Computed values

compound	case	theory	remark	result
OH on the clean Ti-terminated TiN(111) surface	molecularly adsorbed at 1.08 per nm²	vdW-DF2	at best metastable, as a reacted form is lower in r2SCAN+rVV10	shortest bond length between an O atom of the adsorbate and an Ti atom of the surface 2.18 Å
acetic acid adsorbed on bare rutile TiO2(110)	coverage 0.87 per nm², intact	r2SCAN+rVV10	at best metastable, as a reacted form is lower in r2SCAN+rVV10	shortest bond length between an O atom of the adsorbate and an Ti atom of the surface 2.04 Å; shortest H···O hydrogen-bond distance in O-H···O, adsorbate as donor 1.46 Å; largest O-H bond length change upon adsorption 0.078 Å; largest C-O bond length change upon adsorption -0.070 Å; largest C-C bond length change, adsorbed minus free molecule -0.006 Å